Simulation summary

LaNi2GeAs (space group P4/nmm)
functional: r²SCAN
formation energy from the elements: -0.85 eV per atom

BaCa3Ni4(SO4)8 (space group C2)
functional: r2SCAN+U
formation energy from the elements: -1.99 eV per atom

NiBe7Ag16Ge8S32 (space group C2)
functional: r²SCAN
remark: the magnetic order is undecided
net spin moment: 0.03 Bohr magnetons per atom

Nb2C (space group P-3m1), (01-12) facet
functional: r2SCAN+rVV10
WF: 3.72 eV

MnNi4Zn3 (space group I4/mmm)
functional: r²SCAN
maximum on-site magnetic moment: 3.70 Bohr magnetons
saturation magnetization: 0.60 T
Fermi-level spin polarization magnitude: 0.00 %
energy gain of the FM state over the most stable alternative spin configuration: 57 meV per magnetic atom

Ba2Ta6O21Te2 (space group C2/m)
functional: HSE06
theoretical minimum direct band gap: 4.45 eV
theoretical Eg (with SOC): 4.32 eV

InFe14Ge (space group P4/mmm)
functional: r²SCAN
formation energy from the elements: 0.09 eV per atom

gamma-Ca2SiO4
functional: r²SCAN
Wulff shape elongation: 1.068
ECS flatness: 1.07
Wulff area ratio A_{hkl}/A_total for the dominant form: 27 %
area-weighted mean surface energy from the Wulff construction: 1.17 J/m²
formation energy of a 5-nanometer particle: -3.201 eV per atom
ECS sphericity: 0.95